Within PBEsol, Ta<sub>4</sub>CN<sub>3</sub> in R-3m (under 2.5 GPa pressure) is found to have a change in volume of -0.757 %.

Ni<sub>2</sub>Co<sub>2</sub>SiGe in P-6m2 (under 4 GPa pressure) was studied in PBE, where its change in volume equals -1.902 %.

ordered GaP<sub>0.25</sub>As<sub>0.75</sub> in P3m1 (under 4.5 GPa pressure) was studied in PBE, where its change in volume equals -5.893 %.

Within r²SCAN, Y<sub>3</sub>Si<sub>6</sub>N<sub>11</sub> in P4bm (under 3 GPa pressure) is found to have a change in volume of -1.898 %.

Mo<sub>4</sub>Ti<sub>8</sub>CN<sub>3</sub> in P-3m1 (under 12 GPa pressure) was studied in r²SCAN, where its change in volume equals -5.188 %.

Ni<sub>3</sub>Ru<sub>3</sub>ZrSc in P-4m2 (under 2.5 GPa pressure) was studied in PBEsol, where its change in volume equals -1.187 %.

Within PBEsol, YbPd2Pb2 in I4/mmm (at 3 GPa) is found to have a change in volume of -3.765 %.

TiWO<sub>4</sub> in I-4m2 (under 10 GPa pressure) was studied in PBEsol, where its change in volume equals -5.035 %.

Within r²SCAN, anti-CdCl2-type Cs<sub>2</sub>O (under 2 GPa pressure) is found to have a change in volume of -11.98 %.

MgCuZn4O6 in P3m1 (at a pressure of 2 GPa) was studied in PBE, where its change in volume equals -1.512 %.

Within PBEsol, Sn<sub>4</sub>CuFe<sub>6</sub> in R-3m (under 10 GPa pressure) is found to have a change in volume of -6.316 %.

HfTi<sub>2</sub>SrO<sub>6</sub> in R32 (under 3 GPa pressure) was studied in PBE, where its change in volume equals -2.042 %.